| Formula | System | Theory | Remark | S vibrational frequency (lower of two transverse modes, frozen lattice) [cm-1] | S vibrational frequency (higher of two transverse modes, frozen lattice) [cm-1] |
|---|---|---|---|---|---|
| transition state of sulfur in-diffusion at the Al–Rh-terminated RhAl(110) surface | 1.3 S atoms/nm², between its most stable site on the surface and that 2.15 to 4.3 Å deep | rev-vdW-DF2 | the saddle leads to a state with a displaced host atom | 294 | 406 |